DFT results

LDA gives MoSe$_{4}$V (P$\bar{6}$m2) (remark: doubtful: it includes the strain energy of another functional's geometry) a formation enthalpy of -0.72 eV atom⁻¹.